Relaxed structures from a DFT study of interstitial O near the interface of amorphous Al2O3 on amorphous In3GaZn2O8

They can include metastable forms and reference structures, such as a clean host or a free molecule. Learned potentials proposed many of the starting structures, and made any amorphous part.

A periodic cell (Al52Ga10In30O159Zn20, charge +1, net moment 1 μB), relaxed in r2SCAN:
271
Lattice="11 0 0 0 11 0 0 0 26.1985" pbc="T T T"
O 0.328 10.07 0.214
O 7.532 9.469 0.257
In 8.239 3.514 0.392
In 2.551 3.761 0.634
O 5.542 7.157 0.617
Zn 6.913 0.229 0.813
Zn 3.584 0.354 0.779
O 9.233 5.179 1
Ga 5.731 5.271 1.038
In 3.473 7.463 1.102
In 9.392 9.113 1.085
O 5.974 3.2 1.153
O 1.324 7.738 1.167
O 3.854 5.226 1.415
In 0.092 6.041 1.419
Zn 0.048 2.456 1.619
O 9.184 2.251 1.719
O 3.275 9.684 1.737
O 3.296 2.056 1.915
Zn 1.341 9.721 1.949
O 1.041 4.007 2.275
O 5.84 0.126 2.443
O 9.453 7.497 2.42
O 0.869 0.815 2.547
O 8.857 10.531 2.573
O 6.535 5.639 2.746
Zn 8.466 5.735 2.697
In 5.332 2.138 2.796
O 3.956 7.28 3.168
Zn 4.131 5.208 3.406
Ga 10.336 0.126 3.479
Ga 2.338 1.558 3.463
Zn 8.879 2.76 3.534
O 0.584 6.543 3.641
O 0.247 9.465 3.626
In 4.307 9.482 3.554
O 7.172 1.986 3.933
O 9.457 4.534 4.017
Ga 10.206 7.764 4.129
In 7.281 10.718 4.14
O 4.713 3.548 4.211
O 6.18 8.94 4.176
O 3.529 0.379 4.279
In 0.659 4.465 4.321
Zn 2.334 7.152 4.293
In 6.435 6.914 4.537
O 10.06 1.524 4.596
O 2.668 5.319 4.824
O 1.784 2.602 4.881
O 8.559 7.163 5.028
O 2.987 8.739 5.236
Zn 1.22 9.522 5.334
In 6.341 2.9 5.614
O 6.868 5.015 5.646
O 8.841 10.184 5.589
O 10.874 8.146 5.918
Zn 4.311 0.504 6.037
O 6.331 0.486 5.963
In 3.182 3.893 6.144
In 8.972 5.039 6.052
O 0.124 4.845 6.335
O 5.241 7.022 6.287
In 9.199 1.068 6.46
Zn 1.217 1.605 6.508
O 4.544 2.382 6.592
O 8.168 2.978 6.729
O 1.24 10.677 6.832
In 8.881 8.442 6.851
Zn 0.413 6.592 7.041
In 3.925 8.301 7.14
Zn 5.908 5.527 7.273
O 10.667 1.952 7.541
O 9.393 6.477 7.647
O 2.168 2.861 7.733
O 4.303 10.352 7.658
O 1.823 7.765 7.873
O 4.209 4.761 8.02
In 6.453 10.78 7.975
O 7.212 8.785 8.076
Ga 0.964 9.467 8.158
O 8.382 0.574 8.354
In 4.074 2.601 8.655
In 7.817 2.81 8.825
O 10.224 9.21 8.812
O 5.986 1.73 8.877
O 6.878 4.868 8.865
In 0.4 3.139 9.027
Zn 8.657 5.665 9.237
O 4.385 8.067 9.282
O 9.481 3.919 9.67
Zn 2.349 7.5 9.796
O 1.855 9.759 9.765
In 3.96 10.165 9.906
In 4.912 5.32 9.954
In 6.624 8.267 10.025
In 9.333 0.089 10.116
O 3.287 1.228 10.11
O 6.06 10.311 10.219
Zn 1.47 0.577 10.357
O 10.839 1.467 10.382
O 1.858 3.784 10.386
O 8.561 7.236 10.433
Ga 10.208 8.094 10.353
O 4.805 3.363 10.627
O 0.596 6.958 10.625
O 8.016 1.687 10.812
Zn 6.046 1.558 10.871
O 3.245 6.297 11.057
O 6.07 6.534 11.155
Ga 3.199 2.932 11.407
O 9.887 9.556 11.527
In 9.271 2.967 11.799
In 1.421 5.349 11.85
O 3.718 9.56 12.038
Zn 7.918 6.358 12.133
O 1.769 0.959 12.344
In 4.509 7.484 12.297
O 10.878 3.989 12.416
O 7.961 4.502 12.567
O 6.264 8.61 12.636
O 5.425 1.246 12.653
O 2.906 1.594 12.797
O 2.951 4.129 12.806
Zn 5.509 10.363 12.825
O 9.867 1.365 13.323
Ga 9.903 8.965 13.301
O 8.687 7.566 13.483
O 0.598 8.326 13.711
In 2.432 9.399 13.67
Ga 0.602 1.283 13.802
O 0.94 5.62 14.032
O 3.415 7.489 14.002
Al 10.96 4.19 14.149
Ga 5.856 2.081 14.212
O 5.651 3.922 14.193
Al 7.517 4.217 14.256
Zn 3.821 4.491 14.402
O 7.646 2.437 14.537
In 7.116 8.487 14.58
O 0.922 2.82 14.718
O 6.324 10.434 14.687
O 1.272 10.851 14.657
O 9.399 9.909 14.836
O 9.43 4.497 14.972
Al 0.722 7.054 14.951
In 9.008 1.048 15.267
O 7.261 5.698 15.331
O 3.065 9.356 15.724
O 5.187 1.56 15.912
O 4.027 5.753 15.926
Al 8.953 5.935 15.938
O 10.181 7.225 15.851
Al 3.63 7.611 15.869
O 5.603 7.667 15.937
O 1.898 6.877 16.219
Al 6.073 0.045 16.3
O 2.977 3.516 16.271
Al 9.75 8.93 16.321
Al 1.823 10.47 16.342
Al 5.757 5.837 16.39
Al 1.207 2.62 16.509
O 8.058 8.454 16.624
O 10.352 2.039 16.667
Al 2.332 5.182 16.702
O 7.75 0.365 16.828
O 2.034 1.12 16.892
Al 4.502 2.854 16.965
O 0.61 4.296 17.01
O 0.263 9.677 16.974
O 5.718 4.156 17.205
Al 9.75 3.547 17.411
O 5.452 9.825 17.404
O 8.855 5.122 17.505
Al 6.516 8.267 17.493
O 8.012 2.851 17.846
O 3.827 7.728 17.874
O 6.596 6.395 17.96
Al 7.238 4.428 18.115
O 2.559 10.229 18.218
Al 7.865 1.204 18.381
Al 4.059 9.378 18.373
O 4.172 2.023 18.463
O 2.507 5.288 18.453
Al 2.505 1.121 18.73
Al 0.795 9.601 18.712
O 1.393 2.571 18.803
Al 2.679 6.946 18.965
Al 1.077 4.364 19.113
O 6.419 0.591 19.192
O 10.165 3.482 19.197
O 1.297 7.983 19.187
O 6.79 8.546 19.25
O 10.119 9.086 19.313
O 9.295 0.87 19.377
O 10.998 5.743 19.456
O 0.766 0.208 19.568
Al 10.851 1.843 19.554
Al 7.175 6.811 19.691
O 7.466 4.735 19.868
Al 10.625 7.428 19.931
Al 5.029 1.545 19.986
Al 9.394 5.032 19.978
O 8.884 6.803 20.042
O 4.491 9.359 20.156
Al 6.335 9.992 20.312
Al 9.434 10.348 20.291
O 3.31 0.876 20.413
O 3.398 6.778 20.562
O 1.806 4.312 20.909
O 5.895 6.397 20.869
O 5.873 2.838 20.97
O 7.925 10.221 21.093
O 0.403 1.908 21.286
Al 6.095 4.643 21.32
Al 4.79 7.766 21.312
O 5.519 0.368 21.411
Al 0.915 0.195 21.485
Al 3.748 10.475 21.507
O 0.106 7.423 21.644
O 2.028 9.822 21.555
O 9.795 4.637 21.657
Al 2.907 5.499 21.659
O 10.369 10.416 21.761
O 6.132 8.787 21.979
Al 1.339 3.096 22.102
O 4.328 4.577 22.212
Al 6.462 1.681 22.305
Al 1.657 8.155 22.404
Al 0.077 5.756 22.552
O 3.586 8.289 22.588
O 8.128 2.267 22.687
Al 7.515 9.568 22.68
O 7.145 4.845 22.825
O 1.857 6.309 22.819
O 2.732 2.409 23.008
Al 8.761 4.045 22.968
O 0.615 4.051 23.343
O 3.933 10.907 23.319
O 0.976 0.422 23.449
Al 4.108 3.399 23.517
O 8.94 8.895 23.494
Al 10.409 9.998 23.455
O 6.997 0.08 23.591
O 5.55 2.381 23.694
O 9.819 5.885 23.82
Al 2.61 0.865 23.898
O 0.703 8.804 23.874
O 4.966 6.438 24.069
Al 6.512 5.757 24.229
Al 4.101 7.905 24.214
Al 8.48 1.466 24.265
Al 9.214 7.373 24.443
Al 5.37 10.797 24.364
O 9.79 0.314 24.59
O 9.294 3.35 24.596
O 7.513 7.105 24.849
O 5.346 9.092 24.823
Al 0.015 3.88 24.967
O 3.977 3.392 25.3
Al 0.487 0.622 25.377
O 2.778 8.046 25.352
O 2.306 0.643 25.577
Al 5.653 2.586 25.597
O 6.555 4.596 25.567
Al 0.984 8.408 25.633
O 7.421 1.776 25.668
O 5.151 0.762 25.842
O 10.228 7.769 25.826
Al 6.512 8.207 25.829
O 0.411 2.352 25.861
O 0.992 4.968 25.969

A periodic cell (Al52Ga10In30O159Zn20, charge +1, net moment 1 μB), relaxed in r2SCAN:
271
Lattice="11 0 0 0 11 0 0 0 26.1985" pbc="T T T"
O 0.326 10.068 0.214
O 7.532 9.469 0.26
In 8.239 3.508 0.4
In 2.554 3.748 0.644
O 5.54 7.158 0.626
Zn 6.908 0.229 0.802
Zn 3.584 0.343 0.772
O 9.231 5.173 1.007
Ga 5.732 5.27 1.044
In 3.466 7.452 1.101
In 9.39 9.106 1.09
O 5.976 3.193 1.156
O 1.315 7.731 1.163
O 3.856 5.215 1.423
In 0.092 6.028 1.421
Zn 0.05 2.428 1.622
O 9.184 2.237 1.722
O 3.277 9.674 1.737
O 3.3 2.038 1.921
Zn 1.341 9.714 1.95
O 1.044 3.981 2.277
O 5.851 0.111 2.442
O 9.457 7.486 2.423
O 0.872 0.797 2.563
O 8.869 10.514 2.592
Zn 8.469 5.72 2.708
In 5.34 2.123 2.798
O 6.535 5.629 2.756
O 3.953 7.265 3.164
Zn 4.139 5.189 3.416
Ga 10.345 0.102 3.508
Ga 2.348 1.538 3.473
Zn 8.887 2.735 3.542
O 0.59 6.517 3.636
O 0.258 9.442 3.635
In 4.312 9.462 3.553
O 7.178 1.967 3.941
O 9.461 4.513 4.019
Ga 10.216 7.741 4.13
In 7.287 10.7 4.146
O 4.72 3.526 4.221
O 6.18 8.924 4.196
O 3.544 0.36 4.284
In 0.666 4.44 4.322
Zn 2.339 7.126 4.294
O 10.07 1.508 4.62
In 6.443 6.894 4.555
O 2.674 5.293 4.833
O 1.787 2.575 4.897
O 8.567 7.137 5.033
O 2.997 8.711 5.235
Zn 1.23 9.492 5.343
In 6.347 2.873 5.628
O 8.855 10.164 5.596
O 6.878 4.986 5.667
O 10.884 8.111 5.92
Zn 4.32 0.489 6.045
O 6.348 0.476 5.977
In 8.981 5.015 6.057
In 3.182 3.868 6.162
O 0.129 4.813 6.333
O 5.232 6.971 6.285
In 9.202 1.041 6.482
Zn 1.214 1.574 6.523
O 4.547 2.361 6.614
O 8.184 2.949 6.744
O 1.278 10.643 6.84
In 8.901 8.414 6.856
Zn 0.422 6.557 7.051
In 3.928 8.266 7.133
Zn 5.906 5.49 7.294
O 10.681 1.846 7.618
O 2.164 2.826 7.747
O 9.402 6.442 7.659
O 4.315 10.325 7.656
O 1.829 7.737 7.877
O 4.213 4.725 8.047
O 7.214 8.758 8.046
In 6.466 10.758 7.984
Ga 0.973 9.443 8.166
O 8.385 0.558 8.388
In 4.05 2.569 8.687
In 7.813 2.786 8.836
O 10.233 9.187 8.81
O 5.976 1.71 8.889
O 6.884 4.833 8.891
In 0.413 3.056 9.084
Zn 8.677 5.624 9.252
O 4.41 8.025 9.255
O 9.489 3.864 9.695
Zn 2.345 7.469 9.804
O 1.872 9.695 9.781
In 3.985 10.115 9.874
In 4.903 5.264 9.992
In 6.62 8.22 9.983
In 9.363 0.096 10.141
O 3.291 1.178 10.172
O 6.079 10.27 10.214
O 1.86 3.757 10.39
O 8.563 7.216 10.425
Ga 10.214 8.07 10.353
Zn 1.518 0.438 10.538
O 10.933 1.397 10.501
O 0.592 6.927 10.635
O 4.748 3.31 10.668
O 8.012 1.674 10.841
Zn 6.032 1.567 10.871
O 3.249 6.271 11.06
O 6.069 6.513 11.155
Ga 3.121 2.846 11.464
O 9.903 9.543 11.521
In 9.237 2.986 11.838
In 1.451 5.314 11.866
O 3.723 9.496 11.969
Zn 7.913 6.388 12.145
In 4.512 7.458 12.297
O 10.877 3.978 12.436
O 2.154 1.27 12.478
O 5.355 1.246 12.636
O 7.95 4.528 12.578
O 6.259 8.594 12.647
O 2.899 4.017 12.848
Zn 5.491 10.345 12.785
O 9.917 1.391 13.298
Ga 9.917 8.982 13.302
O 3.109 0.856 13.442
O 8.696 7.585 13.489
In 2.468 9.445 13.643
Ga 0.668 1.421 13.72
O 0.618 8.376 13.722
O 0.927 5.66 14.02
O 3.414 7.522 13.998
Ga 5.846 2.07 14.201
O 5.65 3.912 14.198
Al 10.95 4.234 14.164
Al 7.502 4.222 14.262
Zn 3.81 4.467 14.389
O 7.654 2.423 14.474
In 7.113 8.515 14.575
O 1.201 10.905 14.586
O 6.3 10.461 14.662
O 0.912 2.881 14.755
O 9.38 9.928 14.826
Al 0.727 7.093 14.946
O 9.415 4.511 14.987
In 9.049 1.07 15.246
O 7.248 5.71 15.329
O 3.029 9.391 15.701
O 10.179 7.25 15.846
O 5.195 1.58 15.912
O 4.018 5.766 15.9
Al 8.939 5.966 15.937
Al 3.62 7.636 15.855
O 5.591 7.687 15.929
O 1.897 6.901 16.217
Al 6.079 0.063 16.286
O 2.97 3.533 16.291
Al 9.735 8.951 16.313
Al 1.784 10.505 16.292
Al 5.741 5.856 16.381
Al 1.201 2.648 16.539
O 8.046 8.464 16.616
O 10.346 2.062 16.678
Al 2.335 5.205 16.694
O 7.76 0.389 16.803
O 2.028 1.133 16.864
O 0.249 9.71 16.949
Al 4.5 2.872 16.961
O 0.6 4.331 17.02
O 5.707 4.178 17.203
Al 9.739 3.578 17.403
O 5.447 9.847 17.389
O 8.846 5.154 17.508
Al 6.5 8.281 17.486
O 8.002 2.879 17.831
O 3.82 7.756 17.86
O 6.582 6.415 17.956
Al 7.228 4.455 18.11
O 2.552 10.252 18.208
Al 7.865 1.226 18.359
O 2.505 5.313 18.447
Al 4.052 9.406 18.36
O 4.167 2.033 18.453
Al 2.502 1.131 18.713
Al 0.793 9.624 18.691
O 1.385 2.586 18.767
Al 2.673 6.971 18.953
Al 1.067 4.388 19.093
O 6.419 0.613 19.176
O 10.16 3.504 19.189
O 1.289 8.007 19.171
O 6.78 8.565 19.241
O 10.112 9.108 19.289
O 9.289 0.891 19.364
Al 10.845 1.862 19.538
O 10.993 5.767 19.453
O 0.759 0.226 19.555
Al 7.167 6.831 19.687
O 7.459 4.759 19.863
Al 10.619 7.452 19.921
Al 5.029 1.566 19.976
Al 9.388 5.054 19.969
O 8.877 6.827 20.037
O 4.484 9.382 20.145
Al 6.331 10.014 20.3
Al 9.43 10.367 20.276
O 3.303 0.9 20.404
O 3.389 6.8 20.551
O 1.802 4.322 20.894
O 5.888 6.416 20.867
O 5.871 2.858 20.965
O 7.922 10.235 21.08
O 0.405 1.923 21.27
Al 6.091 4.662 21.319
Al 4.78 7.787 21.303
O 5.517 0.391 21.397
Al 0.913 0.209 21.473
O 2.031 9.838 21.547
Al 3.746 10.502 21.492
O 9.792 4.651 21.645
Al 2.9 5.513 21.643
O 0.101 7.446 21.635
O 10.368 10.428 21.747
O 6.121 8.809 21.971
Al 1.336 3.111 22.093
O 4.321 4.595 22.207
Al 6.461 1.701 22.301
Al 1.655 8.168 22.396
Al 0.067 5.771 22.539
O 3.579 8.287 22.589
O 8.127 2.289 22.688
Al 7.51 9.583 22.667
O 7.14 4.861 22.826
O 1.844 6.316 22.806
O 2.728 2.426 23.005
Al 8.768 4.079 22.975
O 0.604 4.059 23.337
O 3.934 10.92 23.306
O 0.976 0.435 23.437
Al 10.402 10.003 23.441
Al 4.104 3.417 23.517
O 8.931 8.903 23.482
O 6.99 0.09 23.579
O 5.547 2.399 23.69
O 9.79 5.892 23.796
Al 2.61 0.876 23.889
O 0.7 8.816 23.868
O 4.954 6.433 24.088
Al 6.504 5.761 24.236
Al 4.093 7.904 24.215
Al 8.49 1.486 24.259
Al 9.2 7.382 24.434
Al 5.367 10.799 24.355
O 9.79 0.319 24.579
O 9.298 3.356 24.599
O 5.338 9.095 24.824
O 7.504 7.112 24.85
Al 0.026 3.862 24.968
O 3.974 3.393 25.302
Al 0.489 0.612 25.368
O 2.769 8.043 25.352
O 2.309 0.632 25.567
Al 5.653 2.59 25.594
O 6.555 4.597 25.573
Al 0.976 8.409 25.629
O 7.422 1.779 25.661
O 5.151 0.764 25.836
O 10.22 7.77 25.815
Al 6.504 8.211 25.834
O 0.415 2.339 25.862
O 0.992 4.956 25.972

A periodic cell (Al52Ga10In30O159Zn20, charge +2), relaxed in r2SCAN:
271
Lattice="11 0 0 0 11 0 0 0 26.1985" pbc="T T T"
O 0.332 10.073 0.214
O 7.537 9.47 0.26
In 8.241 3.507 0.391
In 2.558 3.751 0.642
O 5.548 7.155 0.628
Zn 6.911 0.228 0.805
Zn 3.591 0.347 0.776
O 9.24 5.165 1.002
Ga 5.734 5.266 1.04
In 3.477 7.457 1.094
In 9.402 9.124 1.077
O 5.981 3.194 1.161
O 1.331 7.744 1.165
O 3.86 5.219 1.422
In 0.092 6.049 1.396
Zn 0.061 2.418 1.619
O 9.192 2.245 1.721
O 3.282 9.679 1.73
O 3.309 2.042 1.924
Zn 1.348 9.722 1.952
O 1.055 3.964 2.27
O 5.856 0.103 2.45
O 9.447 7.496 2.401
O 0.875 0.793 2.57
O 8.871 10.532 2.581
O 6.545 5.628 2.75
Zn 8.479 5.722 2.699
In 5.337 2.125 2.798
O 3.969 7.279 3.158
Zn 4.145 5.204 3.41
Ga 10.344 0.099 3.517
Ga 2.353 1.535 3.469
Zn 8.894 2.734 3.538
In 4.317 9.472 3.54
O 0.583 6.517 3.596
O 0.258 9.443 3.63
O 7.181 1.977 3.923
O 9.463 4.509 4.009
Ga 10.218 7.744 4.1
In 7.295 10.705 4.136
O 4.728 3.542 4.228
Zn 2.325 7.137 4.249
O 3.568 0.374 4.274
In 0.67 4.448 4.295
O 6.164 8.942 4.259
In 6.456 6.897 4.523
O 10.076 1.515 4.621
O 2.665 5.303 4.802
O 1.797 2.577 4.893
O 8.572 7.133 5.007
O 2.952 8.728 5.202
Zn 1.201 9.517 5.365
In 6.356 2.865 5.622
O 8.882 10.173 5.565
O 6.902 4.986 5.663
O 10.886 8.103 5.889
Zn 4.361 0.469 6.026
O 6.404 0.516 5.983
In 9.002 5.005 6.049
In 3.199 3.863 6.108
O 5.154 6.869 6.192
O 0.146 4.847 6.299
In 9.207 1.034 6.481
Zn 1.189 1.637 6.527
O 4.54 2.344 6.593
O 8.178 2.951 6.748
In 8.927 8.41 6.818
O 1.128 10.707 6.849
Zn 0.433 6.573 7.038
In 3.912 8.22 7.055
Zn 5.898 5.475 7.255
O 10.63 2.116 7.49
O 4.364 10.241 7.561
O 2.145 2.864 7.749
O 9.409 6.429 7.652
O 1.812 7.777 7.855
O 7.195 8.724 7.915
O 4.204 4.714 7.989
In 6.499 10.751 7.971
Ga 0.947 9.486 8.192
O 8.428 0.563 8.396
In 4.049 2.547 8.652
In 7.799 2.783 8.834
O 10.203 9.171 8.776
O 5.984 1.708 8.885
O 6.844 4.851 8.854
In 0.393 3.104 9.119
Zn 8.656 5.615 9.23
O 4.447 7.926 9.151
O 9.438 3.874 9.761
Zn 2.264 7.517 9.785
In 6.614 8.137 9.829
O 1.866 9.664 9.804
In 4.024 10.009 9.785
O 3.424 0.996 9.889
In 4.799 5.315 9.934
O 6.125 10.172 10.147
In 9.322 0.145 10.223
O 10.995 1.332 10.312
Ga 10.147 8.1 10.322
O 1.818 3.932 10.372
O 8.52 7.21 10.395
Zn 1.681 0.507 10.537
O 4.643 3.341 10.639
O 0.519 6.963 10.636
O 7.934 1.697 10.827
Zn 5.916 1.549 10.86
O 3.2 6.367 11.028
O 6.038 6.499 11.103
Ga 3.064 3.046 11.539
O 9.842 9.543 11.517
In 9.041 3.052 11.891
In 1.378 5.432 11.861
O 3.784 9.508 11.956
O 2.15 1.562 12.118
Zn 7.838 6.498 12.155
In 4.541 7.438 12.286
O 10.908 3.77 12.463
O 7.937 4.643 12.642
O 5.352 1.216 12.652
O 6.273 8.539 12.698
Zn 5.545 10.326 12.781
O 2.88 4.274 12.88
Ga 0.625 1.943 13.048
O 9.875 1.38 13.122
Ga 9.89 9.012 13.299
O 8.708 7.597 13.517
In 2.497 9.352 13.567
O 1.304 0.157 13.82
O 0.601 8.473 13.792
O 0.677 5.776 13.882
O 3.437 7.481 13.992
Ga 5.906 2.034 14.184
O 5.664 3.883 14.215
Al 10.895 4.27 14.196
Al 7.489 4.248 14.313
O 7.716 2.437 14.427
Zn 3.858 4.497 14.428
In 7.109 8.501 14.618
O 0.87 2.877 14.651
O 6.309 10.447 14.668
O 9.369 9.927 14.844
Al 0.661 7.126 14.95
O 0.719 0.068 15.034
O 9.377 4.524 15.032
In 9.19 1.087 15.164
O 7.229 5.737 15.369
O 2.926 9.401 15.632
O 5.244 1.579 15.908
O 10.155 7.272 15.892
Al 3.599 7.623 15.857
O 4.021 5.772 15.954
Al 8.916 5.991 15.987
O 5.569 7.7 15.962
O 1.879 6.846 16.148
O 2.99 3.514 16.234
Al 6.135 0.068 16.292
Al 1.186 2.613 16.398
Al 5.735 5.872 16.436
Al 9.714 8.975 16.357
Al 1.796 10.451 16.474
O 8.033 8.47 16.646
O 10.366 2.075 16.658
Al 2.327 5.17 16.701
O 7.826 0.397 16.766
O 2.043 1.143 16.873
Al 4.522 2.863 16.942
O 0.621 4.301 16.947
O 0.228 9.681 17.052
O 5.718 4.178 17.22
Al 9.759 3.58 17.401
O 5.442 9.862 17.393
O 8.854 5.159 17.543
Al 6.491 8.293 17.511
O 8.027 2.875 17.828
O 3.765 7.783 17.843
O 6.576 6.429 17.985
Al 7.239 4.434 18.131
O 2.55 10.247 18.216
Al 7.902 1.215 18.335
O 4.183 2.04 18.445
O 2.491 5.309 18.448
Al 4.064 9.412 18.389
Al 2.52 1.172 18.744
O 1.406 2.591 18.837
Al 0.77 9.614 18.787
Al 2.668 6.964 18.969
Al 1.085 4.374 19.144
O 6.449 0.612 19.165
O 10.18 3.504 19.187
O 1.289 7.997 19.218
O 6.782 8.572 19.261
O 9.308 0.89 19.372
O 10.106 9.1 19.366
O 0.003 5.759 19.468
O 0.773 0.228 19.595
Al 10.86 1.864 19.566
Al 7.173 6.835 19.706
O 7.466 4.747 19.878
Al 5.057 1.566 19.966
Al 9.392 5.042 19.979
Al 10.613 7.437 19.955
O 8.881 6.815 20.056
O 4.487 9.38 20.157
Al 6.343 10.021 20.316
Al 9.428 10.386 20.315
O 3.334 0.898 20.397
O 3.411 6.789 20.551
O 1.812 4.33 20.92
O 5.901 6.415 20.885
O 5.88 2.856 20.967
O 7.923 10.246 21.108
O 0.398 1.931 21.302
Al 6.101 4.658 21.326
Al 4.792 7.784 21.316
O 5.532 0.39 21.395
Al 0.909 0.22 21.521
Al 3.755 10.507 21.503
O 2.034 9.848 21.561
O 9.803 4.642 21.656
Al 2.92 5.517 21.66
O 0.103 7.434 21.665
O 10.365 10.438 21.783
O 6.124 8.81 21.982
Al 1.347 3.111 22.113
O 4.336 4.593 22.215
Al 6.468 1.7 22.302
Al 1.664 8.179 22.415
Al 0.077 5.756 22.562
O 3.583 8.289 22.591
O 8.135 2.277 22.689
Al 7.511 9.577 22.688
O 7.15 4.853 22.831
O 1.856 6.325 22.812
O 2.744 2.423 23.007
Al 8.771 4.06 22.976
O 3.946 10.922 23.313
O 0.624 4.066 23.354
O 0.991 0.449 23.455
Al 4.117 3.414 23.521
O 8.931 8.888 23.497
Al 10.39 9.99 23.466
O 7.001 0.088 23.595
O 5.558 2.393 23.694
O 9.806 5.878 23.819
Al 2.628 0.882 23.904
O 0.707 8.824 23.877
O 4.965 6.437 24.082
Al 6.512 5.757 24.236
Al 4.106 7.908 24.216
Al 8.486 1.47 24.263
Al 9.208 7.367 24.448
Al 5.377 10.8 24.366
O 9.794 0.313 24.593
O 9.303 3.348 24.601
O 5.35 9.094 24.827
O 7.513 7.101 24.862
Al 0.023 3.871 24.976
O 3.98 3.39 25.305
O 2.779 8.047 25.348
Al 0.498 0.619 25.367
O 2.317 0.64 25.579
Al 5.659 2.59 25.599
O 6.555 4.59 25.571
Al 0.991 8.416 25.634
O 7.428 1.776 25.669
O 5.158 0.765 25.844
O 10.237 7.765 25.822
Al 6.514 8.207 25.837
O 0.42 2.345 25.865
O 0.998 4.964 25.974
